Simulation summary

With r2SCAN+rVV10, we obtain for initially bare monoclinic HfO2(-111), after adsorbing 6.9 HBr per nm² (1.31 nm² cell) (remark: a rebuilt layer, which a real surface needn't reach) a pre-modification mean Bader charge of surface O that becomes bonded to 2 added H of -1.25 e and a mean net atomic charge (Bader) after modification, surface O with 2 added H neighbours of -1.26 e.
Calculations on initially bare anatase TiO2(101), after replacing 2.6 O per nm² by 2 Cl each (1.16 nm² cell) with r2SCAN+rVV10 yield a pre-modification mean Bader charge of surface Ti that becomes bonded to 1 added Cl of 2.31 e, a mean net atomic charge (Bader) after modification, surface Ti with 1 added Cl neighbours of 2.29 e, a d$_{bb}$(Ti–O), mean over intact back bonds, before modification, surface Ti bonded to 1 added Cl of 1.950 Å and a final mean length of surviving Ti–O back bonds at surface Ti coordinated by 1 added Cl of 1.947 Å.
Calculations on initially bare Cu(100), after adsorbing 3.9 Br per nm² (1.01 nm² cell) with r2SCAN+rVV10 yield a pre-modification mean Bader charge of surface Cu that becomes bonded to 1 added Br of -0.02 e, a mean net atomic charge (Bader) after modification, surface Cu with 1 added Br neighbours of 0.10 e, an avg. Cu-Cu back bond length, surface before modification, intact bonds, surface Cu with 1 added Br of 2.499 Å and a final mean length of surviving Cu–Cu back bonds at surface Cu coordinated by 1 added Br of 2.509 Å.
With r2SCAN+rVV10, we obtain for β-Si$_3$N$_4$(0001) with 6.0 OH and 6.0 NH per nm², in which Cl has replaced 2.0 OH per nm² (lateral cell area of 1.50 nm²) (remark: the starting surface has a lower form) a pre-modification mean Bader charge of surface Si that becomes bonded to 1 added Cl of 3.25 e, a mean net atomic charge (Bader) after modification, surface Si with 1 added Cl neighbours of 3.18 e, a d$_{bb}$(Si–N), mean over intact back bonds, before modification, surface Si bonded to 1 added Cl of 1.724 Å and a final mean length of surviving Si–N back bonds at surface Si coordinated by 1 added Cl of 1.716 Å.
Calculations on AlN(10-10), with one NH2 on each top Al and one H on each top N, after adsorbing 4.3 HF per nm² (lateral cell area of 0.93 nm²) with r2SCAN+rVV10 yield a mean q$_{Bader}$(N) before modification, lifted surface N bonded to 1 added H atoms of -1.55 e and an average Bader charge after modification on lifted surface N bonded to 1 added H of -1.12 e.
Calculations on initially bare α-quartz SiO2(0001), closed by siloxane bridges, after adsorbing 0.7 HBr per nm² (1.44 nm² cell) with r2SCAN+rVV10 (remark: a rebuilt layer, which a real surface needn't reach) yield a pre-modification mean Bader charge of surface O that becomes bonded to 1 added H of -1.68 e, a mean net atomic charge (Bader) after modification, surface O with 1 added H neighbours of -1.49 e, a d$_{bb}$(O–Si), mean over intact back bonds, before modification, surface O bonded to 1 added H of 1.623 Å and a final mean length of surviving O–Si back bonds at surface O coordinated by 1 added H of 1.600 Å.
Calculations on initially clean amorphous InGaZnO$_4$ with 3.4 O atoms per nm² replaced by S (lateral cell area of 1.16 nm²) with r2SCAN+rVV10 (remark: one patch of a glass that a learned potential made) yield a pre-modification mean Bader charge of surface Zn that becomes bonded to 1 added S of 1.30 e, a mean net atomic charge (Bader) after modification, surface Zn with 1 added S neighbours of 1.17 e, a d$_{bb}$(Zn–O), mean over intact back bonds, before modification, surface Zn bonded to 1 added S of 1.970 Å and a final mean length of surviving Zn–O back bonds at surface Zn coordinated by 1 added S of 1.968 Å.
With r2SCAN+rVV10, we obtain for initially bare GaN(10-10), after adsorbing 2.0 HCl per nm² (0.99 nm² cell) a pre-modification mean Bader charge of surface Ga that becomes bonded to 1 added Cl of 1.55 e, a mean net atomic charge (Bader) after modification, surface Ga with 1 added Cl neighbours of 1.68 e, a d$_{bb}$(Ga–N), mean over intact back bonds, before modification, surface Ga bonded to 1 added Cl of 1.867 Å and a final mean length of surviving Ga–N back bonds at surface Ga coordinated by 1 added Cl of 1.934 Å.
Calculations on the clean Ru(0001) surface after uptake of 15.9 S atoms/nm² (lateral cell area of 0.76 nm²) with r2SCAN+rVV10 (remark: a rebuilt layer, which a real surface needn't reach) yield a pre-modification mean Bader charge of surface Ru that becomes bonded to 1 added S of 0.06 e, a mean net atomic charge (Bader) after modification, surface Ru with 1 added S neighbours of 0.08 e, an avg. Ru-Ru back bond length, surface before modification, intact bonds, surface Ru with 1 added S of 2.666 Å and a final mean length of surviving Ru–Ru back bonds at surface Ru coordinated by 1 added S of 2.690 Å.
With r2SCAN+rVV10, we obtain for H-terminated Si(110) (one H per top Si atom) with 6.4 H per nm² additionally adsorbed (lateral cell area of 1.25 nm²) (remark: a rebuilt layer, which a real surface needn't reach) a mean q$_{Bader}$(Si) before modification, lifted surface Si bonded to 3 added H atoms of 0.67 e, an average Bader charge after modification on lifted surface Si bonded to 3 added H of 2.07 e, a pre-modification mean bond distance of intact back bonds to Si for lifted surface Si coordinated by 3 added H of 2.344 Å and an average length of the intact Si–Si back bonds after surface modification, for a lifted surface Si bonded to 3 added H of 2.344 Å.
With r2SCAN+rVV10, we obtain for the initially clean (10$\bar{1}$0) facet of wurtzite-phase ZnO with HCl adsorbed to an areal density of 8.9 × 10¹⁴ cm⁻² (lateral cell area of 1.34 nm²) (remark: a rebuilt layer, which a real surface needn't reach) a pre-modification mean Bader charge of surface Zn that becomes bonded to 1 added Cl of 1.24 e, a mean net atomic charge (Bader) after modification, surface Zn with 1 added Cl neighbours of 1.29 e, a d$_{bb}$(Zn–O), mean over intact back bonds, before modification, surface Zn bonded to 1 added Cl of 1.888 Å and a final mean length of surviving Zn–O back bonds at surface Zn coordinated by 1 added Cl of 1.995 Å.
Calculations on rearranged bare β-Ga$_2$O$_3$(010) after HF adsorption to a coverage of 5.1 nm⁻² (lateral cell area of 1.37 nm²) with r2SCAN+rVV10 (remark: a rebuilt layer, which a real surface needn't reach) yield a pre-modification mean Bader charge of surface O that becomes bonded to 1 added H of -1.26 e, a mean net atomic charge (Bader) after modification, surface O with 1 added H neighbours of -1.28 e, a d$_{bb}$(O–Ga), mean over intact back bonds, before modification, surface O bonded to 1 added H of 1.881 Å and a final mean length of surviving O–Ga back bonds at surface O coordinated by 1 added H of 1.902 Å.
With r2SCAN+rVV10, we obtain for the clean Rh(100) surface after uptake of 27.9 O atoms/nm² (lateral cell area of 1.15 nm²) (remark: a rebuilt layer, which a real surface needn't reach; its electronic state is in doubt) a pre-modification mean Bader charge of surface Rh that becomes bonded to 6 added O of -0.04 e, a mean net atomic charge (Bader) after modification, surface Rh with 6 added O neighbours of 1.43 e, an avg. Rh-Rh back bond length, surface before modification, intact bonds, surface Rh with 6 added O of 2.675 Å and a final mean length of surviving Rh–Rh back bonds at surface Rh coordinated by 6 added O of 2.859 Å.
Calculations on a rearranged form of amorphous Ta2O5 with OH, after adsorbing 3.1 HF per nm² (1.27 nm² cell) with r2SCAN+rVV10 (remark: one patch of a glass that a learned potential made) yield a pre-modification mean Bader charge of surface O that becomes bonded to 1 added H of -1.19 e, a mean net atomic charge (Bader) after modification, surface O with 1 added H neighbours of -1.23 e, a d$_{bb}$(O–Ta), mean over intact back bonds, before modification, surface O bonded to 1 added H of 1.948 Å and a final mean length of surviving O–Ta back bonds at surface O coordinated by 1 added H of 2.108 Å.
Calculations on initially unpassivated NiAl(110) with iodine adsorbed to an areal density of 13.0 atoms/nm² (lateral cell area of 0.92 nm²) with r2SCAN+rVV10 (remark: a rebuilt layer, which a real surface needn't reach) yield a pre-modification mean Bader charge of surface Ni that becomes bonded to 1 added I of -1.81 e, a mean net atomic charge (Bader) after modification, surface Ni with 1 added I neighbours of -1.55 e, a d$_{bb}$(Ni–Al), mean over intact back bonds, before modification, surface Ni bonded to 1 added I of 2.444 Å and a final mean length of surviving Ni–Al back bonds at surface Ni coordinated by 1 added I of 2.439 Å.
Calculations on In$_2$O$_3$(111) (bixbyite phase, fluorinated, 3.4 μ-F/nm²) + 4.5 adsorbed HF/nm² (lateral cell area of 1.78 nm²) with r2SCAN+rVV10 (remark: a rebuilt layer, which a real surface needn't reach) yield a pre-modification mean Bader charge of surface O that becomes bonded to 1 added H of -1.25 e, a mean net atomic charge (Bader) after modification, surface O with 1 added H neighbours of -1.24 e, a d$_{bb}$(O–In), mean over intact back bonds, before modification, surface O bonded to 1 added H of 2.142 Å and a final mean length of surviving O–In back bonds at surface O coordinated by 1 added H of 2.234 Å.